Compound & System & Theory & Remark & Result \\
\hline
adlayer of EtCp on Al-terminated NiAl(100) & periodic surface cell of 1.49 square nanometres & RPBE//rev-vdW-DF2 & not checked against measurements; a forced packing, past saturation & average formation energy per adsorbed species at 5.4 per square nanometre, relative to CH4 and H2 in the gas phase 9.30 eV \\
CH3O-covered Al/Ru-terminated RuAl(110) & periodic surface cell of 1.01 square nanometres & optB88-vdW//rev-vdW-DF2 & not checked against measurements; the surface itself rearranges & average formation energy per adsorbate at a coverage of 9.9 nm⁻², relative to gas-phase CH4, H2O and H2 0.37 eV; average formation energy per adsorbate at a coverage of 10.9 nm⁻², relative to gas-phase CH4, H2O and H2 0.48 eV; average formation energy per adsorbate at a coverage of 11.8 nm⁻², relative to gas-phase CH4, H2O and H2 0.62 eV \\
adlayer of NH2 on Al/Cu-terminated θ-CuAl2(101) & periodic surface cell of 1.41 square nanometres & optB88-vdW//rev-vdW-DF2 & not checked against measurements; the surface itself rearranges & average formation energy per adsorbed species at 2.8 per square nanometre, relative to NH3 and H2 in the gas phase -0.95 eV; average formation energy per adsorbed species at 4.3 per square nanometre, relative to NH3 and H2 in the gas phase -0.95 eV; average formation energy per adsorbed species at 5.7 per square nanometre, relative to NH3 and H2 in the gas phase -0.88 eV; average formation energy per adsorbed species at 8.5 per square nanometre, relative to NH3 and H2 in the gas phase -0.76 eV; average formation energy per adsorbed species at 9.9 per square nanometre, relative to NH3 and H2 in the gas phase -0.72 eV \\
an adlayer of Cp on Al-terminated Ni2Al3(10-11) & 1.93 nm² cell & rev-vdW-DF2 & not checked against measurements & average formation energy per adsorbed species at 0.5 per square nanometre, relative to CH4 and H2 in the gas phase 4.32 eV; average formation energy per adsorbed species at 1.0 per square nanometre, relative to CH4 and H2 in the gas phase 4.40 eV; average formation energy per adsorbed species at 1.6 per square nanometre, relative to CH4 and H2 in the gas phase 4.47 eV; average formation energy per adsorbed species at 2.1 per square nanometre, relative to CH4 and H2 in the gas phase 4.52 eV; average formation energy per adsorbed species at 2.6 per square nanometre, relative to CH4 and H2 in the gas phase 4.65 eV; average formation energy per adsorbed species at 3.1 per square nanometre, relative to CH4 and H2 in the gas phase 4.75 eV \\
B/Rh(100) adlayer system with atomic B & periodic surface cell of 1.16 square nanometres & rev-vdW-DF2 & - & average formation energy per adsorbed species at 0.9 per square nanometre, relative to BH3 and H2 in the gas phase -2.31 eV; average formation energy per adsorbed species at 2.6 per square nanometre, relative to BH3 and H2 in the gas phase -2.30 eV; average formation energy per adsorbed species at 5.2 per square nanometre, relative to BH3 and H2 in the gas phase -2.19 eV; average formation energy per adsorbed species at 7.7 per square nanometre, relative to BH3 and H2 in the gas phase -2.07 eV \\
an adlayer of CH3O on Co/Si-terminated CoSi2(110) & 1.21 nm² cell & optB88-vdW//rev-vdW-DF2 & not checked against measurements; the surface itself rearranges; at best metastable in rev-vdW-DF2; may be far too high, as forms that rebuild the surface were set aside & average formation energy per adsorbate at a coverage of 13.2 nm⁻², relative to gas-phase CH4, H2O and H2 0.76 eV \\
adlayer of dmap on Al/Cu-terminated η2-CuAl(001) (axes b < c < a) & 1.23 nm² cell, dmap: 1-dimethylamino-2-propoxide & RPBE//rev-vdW-DF2 & not checked against measurements; may be far too high, as forms that rebuild the surface were set aside & average formation energy per adsorbate at a coverage of 4.1 nm⁻², relative to gas-phase CH4, H2O, NH3 and H2 5.86 eV \\
OH adlayer on Al-terminated D0₂₃ ZrAl3(110) & periodic surface cell of 1.47 square nanometres & optB88-vdW//rev-vdW-DF2 & not checked against measurements; the surface itself rearranges; at best metastable in rev-vdW-DF2; lies above a mixture of thinner and denser layers in rev-vdW-DF2; may be far too high, as forms that rebuild the surface were set aside & average formation energy per adsorbed species at 18.4 per square nanometre, relative to H2O and H2 in the gas phase -1.40 eV \\